Calculated properties

Compound & System & Method & Remark & Result \\
\hline
(0001)-oriented β-Si3N4 with 6.0 NH2 and 6.0 NH surface species per nm² & band of the bend of NH bonded to Ru and Si (mixed with the bend of NH bonded to two Si; rock of CH2 bonded to two C; the lower in wavenumber of 2 such; one mode per cell) at the reacting site after the step N-H* + Ru(EtCp)(dmpd) → N-Ru(EtCp)* + Hdmpd (dmpd = 2,4-dimethylpentadienyl), cell area 1.5 nm² & rev-vdW-DF2 & not checked against measurements; the product may have lower forms & out-of-plane IR intensity per cell 1.0 km/mol \\
α-cristobalite SiO2(101) with a single-silanol density of 4.9 nm⁻² & band of the O-H stretch of OH bonded to Hf (the 3rd highest in wavenumber of 3 such; one mode per cell) at the reacting site before the step Hf-O-H* + SiH(NMe2)3 → Hf-O-SiH(NMe2)2* + HNMe2 (earlier: HfCl4 binds at O-H and loses Cl as HCl, then H2O replaces the grafted group's Cl with OH, releasing HCl (three times)), cell area 1.6 nm² & PBEsol & not checked against measurements & out-of-plane IR intensity per cell 23 km/mol \\
clean (111) surface of rhodium & band of the antisymmetric C-H stretch of CH3 bonded to C (the highest in wavenumber of 3 such; 2 modes per cell) at the reacting site after the step ZnEt2 → ZnEt* + Et*, cell area 1.0 nm² & r2SCAN+rVV10 & not checked against measurements; the product may have lower forms & out-of-plane IR intensity per cell 21 km/mol \\
fully passivated Si(100)-2×1 with one NH2 on each dimer atom along one side of the row and one H on each along the other & band of the Si-N stretch of NH bonded to Mo and Si (mixed with the Mo-N stretch of NH bonded to Mo and Si; the higher in wavenumber of 2 such; one mode per cell) at the reacting site after the step N-H* + MoO2Cl2 → N-MoO2Cl* + HCl, cell area 1.2 nm² & rev-vdW-DF2 & not checked against measurements; the product may have lower forms & out-of-plane IR intensity per cell 19 km/mol \\
clean β-Ga2O3(010) slab & band of the umbrella of CH3 bonded to N (mixed with the antisymmetric deformation of CH3 bonded to Si; 2 modes per cell) at the reacting site after the step SiMe3(NMe2) → SiMe3* + NMe2*, cell area 1.4 nm² & r2SCAN+rVV10 & not checked against measurements; the product may have lower forms & out-of-plane IR intensity per cell 0.2 km/mol \\
fully passivated Ge(100)-2×1 with one OH on each dimer atom along one side of the row and one H on each along the other & band of the C-H stretch of CH2 bonded to C and N (mixed with the symmetric C-H stretch of CH3 bonded to N; the lower in wavenumber of 2 such; one mode per cell) at the reacting site after the step O-H* + Hf(NEtMe)4 → O-Hf(NEtMe)3* + HNEtMe, cell area 1.3 nm² & r2SCAN+rVV10 & not checked against measurements; the product may have lower forms & out-of-plane IR intensity per cell 6.0 km/mol \\
Ru(0001) + 1/4 ML O (hcp hollows, 2×2) & band of the skeletal bend at W bonded to five F and O (mixed with the Ru-F stretch of F bonded to Ru and W; one mode per cell) at the reacting site after the step WF6 → WF5* + F*, cell area 1.0 nm² & r2SCAN+rVV10 & not checked against measurements; the product may have lower forms & out-of-plane IR intensity per cell 0.0 km/mol \\
clean (110) surface of molybdenum & band of the skeletal bend at C bonded to O and W (mixed with the skeletal bend at W bonded to five C and four Mo; skeletal bend at C bonded to three Mo, O and W; 3 modes per cell) at the reacting site after the step W(CO)6 → W(CO)5* + CO*, cell area 1.1 nm² & PBEsol & not checked against measurements; the product may have lower forms & out-of-plane IR intensity per cell 13 km/mol \\
amorphous InGaZnO4 with 6.9 OH per nm² & band of the Si-H stretch of SiH3 bonded to O (the 2nd highest in wavenumber of 3 such; one mode per cell) at the reacting site after the step O-H* + SiH3(NiPr2) → O-SiH3* + HNiPr2, 1.2 nm² cell & PBEsol & not checked against measurements; one small patch, and a learned potential made the glass; the product may have lower forms; rough, from few k-points & integrated IR absorption intensity per cell, summed over both in-plane polarisations 57 km/mol \\
amorphous HfO2 surface carrying 6.7 × 10¹⁴ OH/cm² & band of the O-H stretch of hydrogen-bonded OH bonded to two Hf (one mode per cell) at the reacting site after the step O-H* + SiMe3(NMe2) → O-SiMe3* + HNMe2, cell area 1.2 nm² & rev-vdW-DF2 & not checked against measurements; one small patch, and a learned potential made the glass; the product may have lower forms & out-of-plane IR intensity per cell 9.9 km/mol \\
hydroxylated α-Al2O3(0001) (15.3 bridging OH/nm²) & band of the rock of CH2 bonded to two C (the lower in wavenumber of 2 such; one mode per cell) at the reacting site after the step Ru(chd)(CO)3 → Ru(chd)(CO)2* + CO (chd = 1,3-cyclohexadiene), cell area 1.4 nm² & rev-vdW-DF2 & not checked against measurements; the product may have lower forms & out-of-plane IR intensity per cell 2.7 km/mol \\
Ir(111) with fcc-site O at one-quarter-monolayer coverage in a (2×2) arrangement & band of the skeletal bend at CH bonded to two C and Ru (mixed with the C-C stretch of CH bonded to two C and Ru; the highest in wavenumber of 3 such; one mode per cell) at the reacting site after the step Ru(EtCp)2 → C14H17Ru* + H* (Ru(EtCp)2 dissociates at a C-H bond of an ethyl's CH3), cell area 1.0 nm² & PBEsol & not checked against measurements; the product may have lower forms & out-of-plane IR intensity per cell 0.4 km/mol \\